Computed values

[r2SCAN meta-GGA] amorphous ternary oxide containing indium and zinc in a mole ratio of 2 to 1, Zn atom (bonded to 3 O; to 4 O without the defect; 2.39 Å from the defect) at an O vacancy with one H 3.1 Å away (charge -1; as H on metal; the missing O was bonded to 3 In; the metals nearest to the vacant site are In at 1.5 Å, In at 2.1 Å, In at 2.4 Å, Zn at 2.4 Å and In at 3.6 Å) (remark: not checked against measurements; a learned potential made the glass; it may ionize in a larger cell; metals trap two of the electrons, and in HSE06 such forms are almost never as stable as charge +1; includes a lasting rearrangement of the glass; without the cell's charged background, about 0.2 eV higher per unit of positive charge; with the core hole its sign may differ): initial-state Zn 1s binding-energy shift (relative to its element's mean in the defect-free film) = 1.06 eV, initial-state Zn 1s binding-energy shift (relative to the same atom without the defect) = 0.78 eV
[r2SCAN meta-GGA] amorphous In-Zn oxide (In:Zn = 1:5), Zn atom (neighbours O at 1.89 and 1.98 Å; H at 1.66 and 1.80 Å; nearest metal Zn at 2.72 Å; 1.66 Å from the defect) at an O vacancy holding two H (charge 0; as two H on metals; the missing O was bonded to 4 Zn; nearest metals Zn at 1.7 Å, Zn at 2.0 Å, Zn at 2.1 Å, Zn at 2.6 Å and In at 3.1 Å) (remark: not checked against measurements; a learned potential made the glass; with the core hole its sign may differ): initial-state Zn 1s binding-energy shift (relative to its element's mean in the defect-free film) = 1.11 eV, initial-state Zn 1s binding-energy shift (relative to the same atom without the defect) = 1.06 eV
[r2SCAN meta-GGA] amorphous ternary oxide containing gallium and zinc in a mole ratio of 1 to 2, Zn atom (bonded to 4 O; to 5 O without the defect; 3.34 Å from the defect) at interstitial H (charge -1; as H on metal; nearest metals Zn at 1.7 Å, Zn at 1.8 Å, Zn at 2.7 Å, Zn at 3.0 Å and Zn at 3.3 Å) (remark: not checked against measurements; a learned potential made the glass; usually not the lowest form at this charge; includes a lasting rearrangement of the glass; without the cell's charged background, about 0.2 eV higher per unit of positive charge; with the core hole its sign may differ): initial-state Zn 1s binding-energy shift (relative to its element's mean in the defect-free film) = 0.10 eV, initial-state Zn 1s binding-energy shift (relative to the same atom without the defect) = 0.01 eV
[r2SCAN meta-GGA] amorphous In-Zn oxide (In:Zn = 1:2), Zn atom (with a share of the trapped electrons; neighbours O at 1.87, 2.04 and 2.07 Å; nearest metal Zn at 2.41 Å; 1.91 Å from the defect) at an O vacancy with one H 2.9 Å away (charge -1; as H on metal; the missing O was bonded to 1 In and 3 Zn; the metals nearest to the vacant site are Zn at 1.5 Å, Zn at 1.6 Å, Zn at 1.9 Å, In at 2.7 Å and In at 2.9 Å) (remark: not checked against measurements; a learned potential made the glass; metals trap two of the electrons, and in HSE06 such forms are almost never as stable as charge +1; without the cell's charged background, about 0.2 eV higher per unit of positive charge; with the core hole its sign may differ): initial-state Zn 1s binding-energy shift (relative to its element's mean in the defect-free film) = 0.78 eV, initial-state Zn 1s binding-energy shift (relative to the same atom without the defect) = 0.94 eV
[r2SCAN meta-GGA] amorphous In-Ga-Zn oxide (In:Ga:Zn = 5:1:6), Zn atom (bonded to 4 O; 3.53 Å from the defect) at an O vacancy with one H 2.7 Å away (charge -1; as H on metal; the missing O was bonded to 2 In and 2 Zn; the metals nearest to the vacant site are In at 1.7 Å, Zn at 1.9 Å, In at 2.0 Å, Zn at 2.7 Å and Ga at 3.6 Å) (remark: not checked against measurements; a learned potential made the glass; it may ionize in a larger cell; metals trap two of the electrons, and in HSE06 such forms are almost never as stable as charge +1; without the cell's charged background, about 0.2 eV higher per unit of positive charge; with the core hole its sign may differ): initial-state Zn 1s binding-energy shift (relative to its element's mean in the defect-free film) = 0.91 eV, initial-state Zn 1s binding-energy shift (relative to the same atom without the defect) = 0.01 eV
[r2SCAN meta-GGA] amorphous ternary oxide containing gallium and zinc in a mole ratio of 1 to 5, Zn atom (bonded to 4 O; 4.00 Å from the defect) at interstitial H (charge -1; as a hydroxyl; nearest metals Zn at 2.2 Å, Zn at 2.3 Å, Zn at 2.3 Å, Zn at 2.4 Å and Zn at 2.5 Å) (remark: not checked against measurements; a learned potential made the glass; it may ionize in a larger cell; metals trap two of the electrons, and in HSE06 such forms are almost never as stable as charge +1; without the cell's charged background, about 0.2 eV higher per unit of positive charge; with the core hole its sign may differ): initial-state Zn 1s binding-energy shift (relative to its element's mean in the defect-free film) = 0.03 eV, initial-state Zn 1s binding-energy shift (relative to the same atom without the defect) = -0.10 eV
[r2SCAN meta-GGA] amorphous In-Zn oxide (In:Zn = 1:3), Zn atom (bonded to 4 O; 3.94 Å from the defect) at an O vacancy (charge 0; the missing O was bonded to 4 Zn; nearest metals Zn at 1.2 Å, Zn at 1.5 Å, Zn at 2.6 Å, Zn at 3.0 Å and Zn at 3.0 Å) (remark: not checked against measurements; a learned potential made the glass; it may ionize in a larger cell; includes a lasting rearrangement of the glass; with the core hole its sign may differ): initial-state Zn 1s binding-energy shift (relative to its element's mean in the defect-free film) = -0.22 eV, initial-state Zn 1s binding-energy shift (relative to the same atom without the defect) = 0.19 eV
[r2SCAN meta-GGA] amorphous In-Ga-Zn-O (In:Ga:Zn = 1:3:2), Zn atom (bonded to 4 O; 3.79 Å from the defect) at interstitial H (charge -1; as H on metal; nearest metals Zn at 1.6 Å, Ga at 1.9 Å, Ga at 2.7 Å, Zn at 2.7 Å and Zn at 3.6 Å) (remark: not checked against measurements; a learned potential made the glass; usually not the lowest form at this charge; without the cell's charged background, about 0.2 eV higher per unit of positive charge; with the core hole its sign may differ): initial-state Zn 1s binding-energy shift (relative to its element's mean in the defect-free film) = -0.17 eV, initial-state Zn 1s binding-energy shift (relative to the same atom without the defect) = -0.04 eV
[r2SCAN meta-GGA] amorphous ternary oxide containing gallium and zinc in a mole ratio of 2 to 1, Zn atom (bonded to 4 O; 2.98 Å from the defect) at an O vacancy holding two H (charge +2; as one H on metal and a hydroxyl; the missing O was bonded to 2 Ga and 1 Zn; nearest metals Ga at 1.8 Å, Ga at 1.9 Å, Zn at 3.2 Å, Ga at 3.4 Å and Ga at 3.5 Å) (remark: not checked against measurements; a learned potential made the glass; without the cell's charged background, about 0.2 eV higher per unit of positive charge; with the core hole its sign may differ): initial-state Zn 1s binding-energy shift (relative to its element's mean in the defect-free film) = 0.10 eV, initial-state Zn 1s binding-energy shift (relative to the same atom without the defect) = 0.13 eV
[r2SCAN meta-GGA] amorphous ternary oxide containing gallium and zinc in a mole ratio of 1 to 1, Zn atom (neighbours O at 1.90, 2.03, 2.04 and 2.05 Å; nearest metal Zn at 2.79 Å; 3.89 Å from the defect) at interstitial H (charge +1; as a hydroxyl; nearest metals Ga at 2.4 Å, Zn at 2.6 Å, Ga at 3.2 Å, Zn at 3.4 Å and Zn at 3.6 Å) (remark: not checked against measurements; a learned potential made the glass; includes a lasting rearrangement of the glass; without the cell's charged background, about 0.2 eV higher per unit of positive charge; with the core hole its sign may differ): initial-state Zn 1s binding-energy shift (relative to its element's mean in the defect-free film) = 0.04 eV, initial-state Zn 1s binding-energy shift (relative to the same atom without the defect) = -0.65 eV
[r2SCAN meta-GGA] amorphous InGaZnO4 quenched at 3 K/ps, Zn atom (bonded to 4 O; 2.36 Å from the defect) at an O vacancy with one H 4.4 Å away (charge +1; as H on metal; the missing O was bonded to 2 Ga and 1 Zn; the metals nearest to the vacant site are Ga at 1.8 Å, Ga at 2.0 Å, Zn at 2.7 Å, Zn at 2.9 Å and Zn at 3.2 Å) (remark: not checked against measurements; a learned potential made the glass; without the cell's charged background, about 0.2 eV higher per unit of positive charge; with the core hole its sign may differ): initial-state Zn 1s binding-energy shift (relative to its element's mean in the defect-free film) = 0.04 eV, initial-state Zn 1s binding-energy shift (relative to the same atom without the defect) = -0.27 eV
[r2SCAN meta-GGA] amorphous In-Ga-Zn-O (In:Ga:Zn = 2:1:3), Zn atom (bonded to 3 O; to 4 O without the defect; 1.94 Å from the defect) at an O vacancy (charge 0; the missing O was bonded to 1 In and 3 Zn; nearest metals In at 1.4 Å, Zn at 1.9 Å, Zn at 2.0 Å, Zn at 2.2 Å and Zn at 3.2 Å) (remark: not checked against measurements; a learned potential made the glass; with the core hole its sign may differ): initial-state Zn 1s binding-energy shift (relative to its element's mean in the defect-free film) = 0.37 eV, initial-state Zn 1s binding-energy shift (relative to the same atom without the defect) = 0.79 eV
[r2SCAN meta-GGA] amorphous In-Ga-Zn-O (In:Ga:Zn = 1:2:1), Zn atom (bonded to 4 O; 3.65 Å from the defect) at an O vacancy (charge +2; the missing O was bonded to 2 Ga and 1 Zn; nearest metals Zn at 2.1 Å, Ga at 2.3 Å, Ga at 2.9 Å, Ga at 3.0 Å and Zn at 3.7 Å) (remark: not checked against measurements; a learned potential made the glass; without the cell's charged background, about 0.2 eV higher per unit of positive charge; with the core hole its sign may differ): initial-state Zn 1s binding-energy shift (relative to its element's mean in the defect-free film) = -0.38 eV, initial-state Zn 1s binding-energy shift (relative to the same atom without the defect) = -0.20 eV
[r2SCAN meta-GGA] amorphous In-Ga-Zn-O (In:Ga:Zn = 1:3:6), Zn atom (bonded to 4 O; 3.42 Å from the defect) (the higher in shift of 2 such) at an O vacancy with one H 2.5 Å away (charge -1; as H on metal; the missing O was bonded to 1 Ga and 2 Zn; the metals nearest to the vacant site are Zn at 1.3 Å, Ga at 1.7 Å, Ga at 2.8 Å, Zn at 2.9 Å and Zn at 3.4 Å) (remark: not checked against measurements; a learned potential made the glass; metals trap two of the electrons, and in HSE06 such forms are almost never as stable as charge +1; without the cell's charged background, about 0.2 eV higher per unit of positive charge; with the core hole its sign may differ): initial-state Zn 1s binding-energy shift (relative to its element's mean in the defect-free film) = -0.04 eV, initial-state Zn 1s binding-energy shift (relative to the same atom without the defect) = 0.20 eV
[r2SCAN meta-GGA] amorphous In-Ga-Zn-O (In:Ga:Zn = 1:4:1), Zn atom (neighbours O at 1.94, 2.01 and 2.03 Å; H at 1.62 Å; nearest metal Ga at 2.92 Å; 1.57 Å from the defect) at an O vacancy holding one H (charge +1; as H on metal; the missing O was bonded to 2 Ga and 1 Zn; nearest metals Zn at 1.6 Å, Ga at 1.7 Å, Ga at 3.1 Å, Ga at 3.1 Å and Ga at 3.3 Å) (remark: not checked against measurements; a learned potential made the glass; without the cell's charged background, about 0.2 eV higher per unit of positive charge; with the core hole its sign may differ): initial-state Zn 1s binding-energy shift (relative to its element's mean in the defect-free film) = 0.50 eV, initial-state Zn 1s binding-energy shift (relative to the same atom without the defect) = 0.26 eV